First-principles data

We ran r²SCAN with spin–orbit coupling on Co3NiPt12 [P4/mmm] and found that its Ni orbital moment for magnetization along the c axis is 0.029 μ_B and its Ni orbital moment for magnetization along [110] is 0.017 μ_B.
We ran r²SCAN shifted to the HSE06 gap on Na3Tl3OsO8 [#12] and found that its RI at 589 nm is 1.90.
When Zr(C2O4)(OH)2 [C2/c] (at 300 K) is calculated with r²SCAN, the κ-weighted median phonon lifetime for transport along the least conductive direction is 10 ps.
When CsCl2F [P4/mmm] is calculated with r²SCAN+rVV10 shifted to the HSE06 gap, the Abbe value is 20.
We ran r²SCAN+rVV10 on Sr4AuBi2Sb2 [#12] and found that its size of the Au NMR quadrupolar coupling C_Q is 787 MHz and its highest-frequency Au NQR line is 396 MHz.
When ZnAu2SiTe4 [I-42m] is calculated with r²SCAN+rVV10, the EFG tensor eigenvalue V_zz for Si is 0.51 ×10²¹ V/m².
We ran r²SCAN+rVV10 with HSE06 band edges on I4/mmm MoSi2(101) on Pbca ZnAs(001) (remark: this method failed a lab check: a barrier's change between two metals on one substrate) and found that its Φ_Bn is 0.63 eV and its Φ_Bp is 0.27 eV.
When CsFeCl4 [#62] is calculated with r²SCAN with spin–orbit coupling, the orbital moment μ_L of Fe for b-axis magnetisation is 0.028 μ_B and the Fe orbital moment for magnetization along the c axis is 0.028 μ_B.
When the (11-2) facet of Lu5Ru2O12 [#12] (outermost layer O, subsurface RuO4, from the bulk band edges) is calculated with HSE06, the surface electron affinity χ is 4.69 eV.
When Ti on Ta's site in ferroelectric LiTaO3 [R3c] (in the growth that favours it most) is calculated with r²SCAN with HSE06 band edges, the formation energy (charge +3, Fermi level at VBM) is -1.65 eV and the formation energy (charge +2, Fermi level at VBM) is -0.61 eV.
When BaCaMgP2 [Cmc21] is calculated with HSE06 with spin–orbit coupling, the intrinsic electrical conductivity in the a direction divided by the relaxation time at 600 K is 9.5e-06 ×10¹⁸ per Ω m s, the intrinsic b-axis conductivity normalised by the relaxation time τ at 600 K is 2.4e-06 ×10¹⁸ per Ω m s and the intrinsic σ/τ along c at 600 K is 7.5e-06 ×10¹⁸ per Ω m s.
When In2S3 [#36] is calculated with r²SCAN with spin–orbit coupling, the intrinsic Seebeck coefficient at 900 K is -609 uV/K.
We ran r²SCAN+rVV10 with HSE06 band edges on Fm-3m HfN(100) on P4/nmm BiOF(001) (remark: this method failed a lab check: a barrier's change between two metals on one substrate) and found that its Φ_Bn is 0.15 eV.
We ran r²SCAN+rVV10 on Ba5ReN5 [#12] and found that its E_f is -0.95 eV atom⁻¹.
When p-type conduction in Cs2LiNbS4 [#2] is calculated with r²SCAN with spin–orbit coupling, the maximum PF/τ at 900 K is 28 ×10¹⁰ W/(m K² s).
We ran r²SCAN shifted to the HSE06 gap on Bi2TiO5 [Cmcm] and found that its E_onset (direct absorption, α = 10/μm) is 3.80 eV.